Calculations on ordered Al1.5Ga2.5C3 (Pm) with DFT-HSE06 (remark: doubtful: it includes the strain energy of another functional's geometry) yield an energy of mixing ΔE_mix (reference states: Al4C3 and Ga4C3, both in space group R-3m) of 10.05 meV atom⁻¹.